wurtzite Zn₀.₆₇Mg₀.₃₃O doped with Sn (2.08% of cation sites), charge-compensated by cation vacancies (2.08% of cation sites) (σ = 0, monodomain, single SQS configuration, Zn₃₀Mg₁₆SnO₄₈) was studied in HSE (remark: not checked against measurements; linear only in small strains), where its stress-form piezoelectric constant (e31) equals -0.50 C/m2, its stress-form piezoelectric constant (e15) equals -0.38 C/m2 and its effective thin-film piezoelectric coefficient e31,f equals -1.54 C/m2.

Within transition-state theory on PBEsol, a single Ru adatom on Ru(0001) with Ag in a quarter of its top layer (remark: not checked against measurements; the added element's arrangement is assumed; the prefactor is assumed, and may be tenfold off) is found to have a rate constant kex(25 °C) per path for exchange with a surface atom of 2.4e-25 s⁻¹, a rate constant kex(100 °C) per path for exchange with a surface atom of 7.7e-18 s⁻¹, a rate constant kex(250 °C) per path for exchange with a surface atom of 2.7e-09 s⁻¹ and a rate constant kex(400 °C) per path for exchange with a surface atom of 0.00015 s⁻¹.

An In atom (bonded to 5 O; 2.73 Å from the defect) at interstitial H (charge +1; as a hydroxyl; nearest metals Zn at 2.4 Å, In at 2.5 Å, Zn at 2.6 Å, In at 2.6 Å and In at 2.7 Å) in amorphous In-Zn-O with In:Zn = 1:1 was studied in HSE06 on r2SCAN geometries (remark: such values missed their lab check, which had only other elements; a learned potential made the glass), where its ¹¹⁵In quadrupolar coupling constant C_Q equals 188 MHz.

Within r2SCAN with half a core hole, an O atom (neighbours Ga at 1.88 Å (which has 4 O), In at 2.09 Å (5 O), In at 2.18 Å (5 O), In at 2.58 Å (6 O); 2.48 Å from the defect) at an O vacancy (charge +2; the missing O was bonded to 3 In; nearest metals In at 2.3 Å, In at 2.3 Å, In at 2.5 Å, In at 3.1 Å and In at 3.2 Å) in amorphous In-Ga-Zn-O (In:Ga:Zn = 10:1:1) (1 eV line broadening, absolute energy scale set by the measured peak of ZnO) (remark: such values missed their lab check; a learned potential made the glass) is found to have an O K-edge XANES onset energy at σ = 0.25 Mb of 531.56 eV, an E_centroid (O K-edge XAS, 528–548 eV) of 538.66 eV, an energy of the 1st of 3 peaks in the oxygen K-edge X-ray absorption spectrum of 534.3 eV, an energy of the 2nd of 3 peaks in the O K-edge XANES of 537.6 eV and an energy of the 3rd of 3 peaks in the O K-edge XAS spectrum of 545.8 eV.

An O atom (bonded to 1 In and 3 Zn at 1.97 to 2.16 Å) (the lower in coupling of 2 such) in amorphous In-Zn-O with In:Zn = 1:3 (quenched sample no. 3, free of defects) was studied in r²SCAN (remark: such values missed their lab check; a learned potential made the glass), where its ¹⁷O QCC (C_Q) equals -2.41 MHz and its quadrupolar asymmetry parameter ηQ equals 0.62.

A freestanding (110) thin film (t = 3.04 nm) of Ta [Im-3m, cubic] (13-atomic-layer film with current flowing along [001] at 300 K) was studied in RPBE on rescaled r2SCAN geometries (remark: not checked against measurements; a lower magnetic state may have been missed), where its ballistic conductance per unit width for a Fermi level shift of -0.2 eV equals 70.6 G₀/nm, its ballistic conductance per unit width for a Fermi level shift of -0.1 eV equals 67.7 G₀/nm, its ballistic conductance per unit width for a Fermi level shift of +0.1 eV equals 61.2 G₀/nm and its ballistic conductance per unit width for a Fermi level shift of +0.2 eV equals 57.2 G₀/nm.

The etch step (*O)3Si(OH) + HF(g) + H2O(g) → (*O)3SiF + H2O(g) + H2O(g) (HF replacing OH, with H2O as the proton's relay) on a-SiO₂ (1.4 free OH nm⁻²) (initial d(Si-O) = 1.62, 1.64, 1.64, 1.66 Å at the reacting Si, 1.62 Å bond broken, cell area 1.45 nm²) was studied in HSE06-D3(BJ)//r2SCAN+rVV10 (remark: one patch of a glass that a learned potential made; one site of one small amorphous model; the surface is metastable, as it has a lower form), where its calculated energy gap Eg of the thin slab with its surface states prior to the reaction equals 6.90 eV, its pre-reaction highest occupied energy level of the slab with respect to vacuum equals -8.95 eV and its E_LUMO (slab, before reaction, vs. vacuum) equals -2.05 eV.

The reaction Ru(chd)(CO)2* + H2 → Ru(chd)(CO)(H2)* + CO (with the co-reactant's H-H bond parted) on amorphous Si3N4 with 4.3 NH2 and 4.3 NH per nm², carrying the product of Ru(chd)(CO)3 → Ru(chd)(CO)2* + CO (1.16 nm² cell, gas at 10 Pa) was studied in transition-state theory on HSE06-D3(BJ)//r2SCAN+rVV10 (remark: not checked against measurements; a lower path may exist; its edge-sharing tetrahedra may be unusually reactive; one patch of a glass that a learned potential made; the slab has a lower form; with estimated vibrations), where its lg(k/s⁻¹) for the reaction starting from the adsorbed state, 250 °C equals -4.3.

Within LC-ωPBE-D3(BJ)/SMD//B3LYP-D4 with no outer waters, the aqueous conversion of [Ni(OH)3(H2O)3] (octahedral, doublet) to [Ni(OH)3(H2O)2] (trigonal bipyramidal, quartet) (H₂O(l) used to balance the equation) (remark: not checked against measurements) is found to have a ΔG⦵ at 25 °C of 1.0 kJ mol⁻¹.

Within HSE, O-substitutional Cl in freestanding ML SnO (remark: the defect holds the carrier little better than the perfect sheet does; the same atoms are lower as another defect; an unsure charge correction; such values missed their lab check) is found to have a (-1/-2) defect level above the top of the valence band of 3.78 eV, a (-1/-2) defect level below the bottom of the conduction band of 0.21 eV and an absolute (-1/-2) transition level (vacuum level = 0) of -2.32 eV.

the Ca + Hf system (two neutral atoms in free space) (lowest electronic state found, positive when Hf carries the partial positive charge) was studied in scalar-relativistic r2SCAN, where its dipole moment at R = 0.3 Å equals -0.32 D, its dipole moment at R = 0.35 Å equals -0.90 D, its dipole moment at R = 0.4 Å equals -1.10 D, its dipole moment at R = 0.45 Å equals -1.23 D, its dipole moment at R = 0.5 Å equals -1.45 D and its dipole moment at R = 0.6 Å equals -1.44 D.

the polar Pca2₁ phase of Hf₀.₅Zr₀.₅O₂ with 12.5 cat.% In and 12.5 cat.% Ta (stress-free, Hf₁₂Zr₁₂In₄Ta₄O₆₄ SQS supercell, one configuration) was studied in r²SCAN (remark: not checked against measurements), where its one third of the trace of the optical dielectric tensor equals 4.92.

one tungsten atom on an unsupported 1T-phase TiS₂ monolayer with one sulfur vacancy on the upper side (saddle-point geometry for through-sheet diffusion) was studied in r2SCAN+rVV10 (remark: a lower path may be missing; the highest hop lies on one face, not in the crossing), where its sheet deformation energy equals 1.63 eV.

antipolar orthorhombic (Pbca) Hf0.5Zr0.5O2 with Y on 3.12% of the cation sites and Ta on 3.12% of the cation sites (stress-free, one quasi-random Hf15Zr15YTaO64 cell) was studied in r2SCAN+rVV10 (remark: not checked against measurements), where its energy difference from the polar Pca2_1 phase, E − E(Pca2_1) equals -17.1 meV per formula unit.

H interstitial in 4:1:1 (In:Ga:Zn) amorphous In-Ga-Zn oxide (simulation cell of 174 atoms, sample ID 6, Fermi level at the conduction band bottom, energies vs. ½H₂) was studied in r²SCAN (remark: a learned potential made the glass; the activation energy is too high, to judge by measurements), where its E_form,min + E_mig (long-range), charge +1 equals -0.31 eV.

the decomposition of adsorbed Ru(CH₃C(CH₂)CH₃)Cl(CO)₃ into adsorbed RuCl(CO)₃ and adsorbed CH₃C(CH₂)CH₃ on the Al-terminated (100) surface of RuAl was studied in harmonic transition-state theory on RPBE//rev-vdW-DF2 (remark: only an estimate, as no saddle converged), where its log₁₀ of the forward rate constant kf (s⁻¹) at 200 °C equals 13.0, its log₁₀ of the forward rate constant kf (s⁻¹) at 300 °C equals 13.1, its log₁₀ of the forward rate constant kf (s⁻¹) at 400 °C equals 13.1 and its log10(k_rev/s⁻¹) at 300 °C, per site at unit coverages equals 7.1.

Within harmonic transition-state theory on r2SCAN+rVV10//rev-vdW-DF2, the reaction Mo(PhEt)2* → Mo(cyclo[C(CHCH3)CHCHCHCHCH])(PhEt)* + H* on Mo(110) precovered with 0.6 PhEt per nm² (1.75 nm² cell, PhEt: ethylbenzene) (remark: the same calculation in rev-vdW-DF2 missed its lab check on clean surfaces' barriers; any barrier to entering the layer is left out; may be too fast, as any rise to the separated fragments isn't counted) is found to have a log10 of the reactive uptake coefficient at 300 °C, excluding site blocking by the layer of 0.0.

the product complex of the gas-phase ligand exchange Al(CH3)2Cl + SiH2Cl2 → AlH(CH3)Cl + SiHCl2CH3 (singlet) was studied in ωB97X-D3(BJ), where its S − S(separated reactants) at 298 K and 1 bar equals -165.4 J/(mol K), its d(Al–Cl) of the additional bond between the reactants equals 2.51 angstrom, its Al-Cl MBO (additional reactant–reactant bond) equals 0.36 and its Σq_Hirshfeld (atoms of reactant 1) equals -0.06 e.

Within rev-vdW-DF2, iPr-amd adsorbed on Ni/Si-terminated NiSi(010) (axes b < a < c) (iPr-amd: N,N'-diisopropylacetamidinate) (remark: this method missed its lab check) is found to have a formation energy referenced to gas-phase CH₄, NH₃ and H₂ of 4.45 eV.

Within r2SCAN+rVV10, Ti(OiPr)4 adsorbed on bare Co(0001) (molecular adsorption, coverage 0.68 nm⁻²) (remark: this method missed its lab check) is found to have an adsorption energy E_ads (negative = exothermic) of -2.39 eV.

Within r2SCAN on HSE06 geometries, substitutional Pd in diamond cubic Si [Fd-3m, cubic] (charge -1, spin 1/2, about C1 symmetry, nucleus: Si with 4 Si at 2.35 to 2.36 Å, 6.0 Å from the atom with the most spin) (remark: not the lowest state that a search found; the ground state is unsure) is found to have a net spin within the atom's Voronoi cell of 0.033 electrons.

Si–O bond cleavage in the silicon oxynitride cluster model Si(NH₂)₃-OSiH₃ by H₃PO₄ in aqueous solution (explicit solvation by 3 further H2O, 1 mol dm⁻³ etchant, by an associative mechanism) was studied in ωB97M-V/SMD//B3LYP-D4 (remark: this method missed its lab check), where its electronic energy of the exit-channel complex relative to the separated-reactant asymptote equals -96.2 kJ mol⁻¹.

GaAs [F-43m, cubic] (shear plane (001), shear direction [110], remaining stresses zero) was studied in r²SCAN, where its strain energy at 1.4% shear strain equals 0.8 meV per atom, its strain energy at 3.5% shear strain equals 5.2 meV per atom, its strain energy at 7% shear strain equals 20.8 meV per atom, its strain energy at 10.5% shear strain equals 46.4 meV per atom, its strain energy at 14% shear strain equals 81.1 meV per atom and its strain energy at 17.5% shear strain equals 123.7 meV per atom.

Within r²SCAN, a Zn atom (neighbours O at 1.87, 1.92, 1.98 and 2.04 Å; nearest metal Zn at 3.11 Å) in amorphous InGaZnO₄ cooled from the melt at 3 K/ps (quenched sample no. 5, free of defects) (remark: not checked against measurements; a learned potential made the glass) is found to have a Zn 1s binding energy shift without final-state effects, relative to the Zn average in the defect-free film of -0.60 eV.